Computed values

a-InGaZnO4, O atom (bonded to 1 Ga and 2 Zn; to 2 Ga and 2 Zn without the defect; 1.91 Å from the defect) at an O vacancy (charge +2; the missing O was bonded to 1 In, 1 Ga and 2 Zn; nearest metals Zn at 1.9 Å, Ga at 2.1 Å, Zn at 2.5 Å, In at 3.0 Å and Ga at 3.1 Å) by LAK on r²SCAN geometries (remark: such values missed their lab check; a learned potential made the glass) → ¹⁷O quadrupolar coupling constant C_Q 5.14 MHz